DFT results

| formula | space group | system | functional | remark | result |
|---|---|---|---|---|---|
| Cr₂HF | P4̄m2 | at 6 gigapascals | r²SCAN | not the ground state | density of states N(E) averaged over approximately E_F ± 0.2 eV 0.658 states/eV per atom; Fermi velocity averaged over the Fermi surface 2.129 10⁵ m/s; spin polarization near the Fermi level 55.20 %; highest spin moment of any atom 2.683 μB |
| CaCo₂Se₄ | Fd3̄m | - | PET-OMAD-S (machine-learned potential) | - | cell volume per atom 20.7 Å3/atom |
| MgCdPb2O6 | R3 | - | LDA | doubtful: it includes the strain energy of another functional's geometry | heat of formation -1.55 eV/atom |
| Li3PS2Se2 | P-42m | Cmm2 order with 57% unlike pairs | PET-OMAD-S (machine-learned potential) | - | G_Hill 10.51 GPa; Hill Young's modulus E_H 28.37 GPa; maximum zone-centre phonon frequency ω_max of the modelled cell 532.8 cm^-1; Poisson's ratio ν_H in the Hill approximation 0.350; speed of sound (longitudinal, polycrystalline) 4.074 km s⁻¹; transverse sound velocity v_t of the polycrystalline aggregate 1.958 km s⁻¹ |